Simulation summary

PBEsol run on In2Al2PBi3 (R3m) finished: bulk modulus B = 44 GPa
SevenNet-0 (machine-learned potential) run on Ti2ZnGa (P4/mmm) finished: bulk modulus B = 127 GPa